Simulation summary

Formula, Symmetry, Case, Method, Enthalpy relative to the P42/mnm structure [meV/atom]
S, P41212, at 4 GPa, r2SCAN+D3(BJ), 13.91
CS2, Cmce, at 1.5 GPa, DFT (LDA), -24.73